Simulation summary

r2SCAN+rVV10 gives the band of the N-C stretch of CH3 bonded to N (mixed with the C-C stretch of CH3 bonded to C; 2 modes per cell) at the reacting site after the step O-H* + O-Hf(NEtMe)3* → (O)2Hf(NEtMe)2* + HNEtMe (earlier: Hf(NEtMe)4 binds at O-H and loses NEtMe as HNEtMe) on amorphous SiO2 slab bearing 4.1 OH per square nanometer of surface (1.5 nm² cell) (remark: such values missed their lab check in r2SCAN+rVV10; one small patch, and a learned potential made the glass; the product may have lower forms) a lower end of the band's harmonic frequency range of 982 cm^-1, a harmonic vibrational frequency of the band's highest mode of 995 cm^-1, a harmonic frequency (E ⊥ surface) of 984 cm^-1 and an IR frequency in the harmonic approximation, with the E-field along the surface of 994 cm^-1.